DFT results

cyclo[CH₂CH₂CHCHCH]* → CpH* + H* on Al-terminated Ni₂Al₃(10-11) was studied in rev-vdW-DF2 (remark: this method missed its lab check), where its intrinsic activation energy of the surface step, from the adsorbed reactant equals 1.11 eV.
the reaction EtCpH* → (EtCp)* + H* on Ir(100) (EtCpH: 1-ethylcyclopentadiene) was studied in RPBE//rev-vdW-DF2, where its intrinsic activation energy of the surface step, from the adsorbed reactant equals 0.39 eV and its apparent activation energy relative to the gas-phase reactant equals -0.90 eV.